Computed values

## trigonal Cd2SeTe (space group P3m1), neutral cadmium on the tellurium site (CdTe), supercell of 36 atoms
HSE results
theoretical largest energy gap near the Fermi level: 0.979 eV
theoretical E_LUMO − E_HOMO: 0.292 eV

## bixbyite yttrium(III) oxide, substitutional tungsten impurity at the yttrium site (WY) (site 2 of 2), 1 out of 16
HSEsol results
theoretical largest energy gap near the Fermi level: 3.471 eV
theoretical E_LUMO − E_HOMO: 1.746 eV
total magnetic moment per cell: 3 μB
expt.: undoped Y2O3 (Ia-3): band gap 5.6 eV (approximate)

## orthorhombic HC2N3 (space group Cmc21), neutral nitrogen self-interstitial (N_i), supercell of 48 atoms
optB86b-vdW results
remark: doubtful
theoretical largest energy gap near the Fermi level: 2.282 eV

## triclinic In7PAs4Sb2 (space group P1), neutral arsenic on the antimony site (AsSb) (site 1 of 2), supercell of 28 atoms
M06-SX results
theoretical largest energy gap near the Fermi level: 0.237 eV
theoretical E_LUMO − E_HOMO: 0.237 eV

## orthorhombic KO2Cl (space group Cmcm), substitutional selenium impurity at the chlorine site (SeCl), 1 out of 8
r2SCAN0 results
theoretical largest energy gap near the Fermi level: 3.232 eV
theoretical E_LUMO − E_HOMO: 3.232 eV
total magnetic moment per cell: 1 μB
largest on-site spin moment: 0.338 μB

## monoclinic Al2Ga2PAs3 (space group Cm), neutral gallium vacancy (VGa) (site 3 of 3), supercell of 32 atoms
PBEsol0 results
remark: doubtful: the moment doesn't fit the electron count, so bands are partly filled on this k-mesh
theoretical largest energy gap near the Fermi level: 1.145 eV
theoretical E_LUMO − E_HOMO: 0.000 eV
total magnetic moment per cell: 2 μB
largest on-site spin moment: 0.407 μB

## monoclinic SnCaBa2Se4 (space group P2/m)
sX-LDA results
theoretical largest energy gap near the Fermi level: 1.906 eV
theoretical E_LUMO − E_HOMO: 1.906 eV

## Pb5SSe2Te2 (space group C2/m)
rev-vdW-DF2 results
theoretical largest energy gap near the Fermi level: 0.503 eV
theoretical E_LUMO − E_HOMO: 0.503 eV

## orthorhombic NbZrO4F (space group P2221)
LDA results
theoretical largest energy gap near the Fermi level: 2.948 eV
theoretical E_LUMO − E_HOMO: 2.948 eV

## tetragonal CdCs3Br5 (space group I4/mcm), substitutional gallium impurity at the cadmium site (GaCd), 1 out of 4
HSE06+SOC results
theoretical largest energy gap near the Fermi level: 2.143 eV
theoretical E_LUMO − E_HOMO: 1.124 eV
total magnetic moment per cell: 0.997 μB
largest on-site spin moment: 0.341 μB
maximum absolute local orbital moment: 0.004 μB

## beta-silylpotassium
HSE results
theoretical largest energy gap near the Fermi level: 3.299 eV
theoretical E_LUMO − E_HOMO: 3.299 eV

## trigonal Pb6S3Se2Te (space group P-3m1)
GGA-PBEsol results
theoretical largest energy gap near the Fermi level: 0.246 eV
theoretical E_LUMO − E_HOMO: 0.246 eV